Simulation summary

Within WC, Mg3Zn3S4Te2 [P3m1] (remark: doubtful: the gap is so narrow that the bands may be crossed or inverted) is found to have a computed energy band gap of 0.09 eV.

Sc₂HfAlN [No. 123] was studied in r2SCAN, where its crystallographic density D_x equals 6.079 g/cm^3, its average nearest-neighbor distance equals 2.376 angstrom, its lattice parameter a equals 4.389 angstrom, its length of lattice vector c equals 4.388 angstrom and its mean bond length between the Hf site and its 2 nearest neighbours equals 2.194 angstrom.

TiTaSi [P4/nmm] was studied in PBEsol, where its E_form equals -0.55 eV per atom.

CaHgO₂ [No. 194] was studied in PBEsol, where its E_form equals -1.82 eV per atom.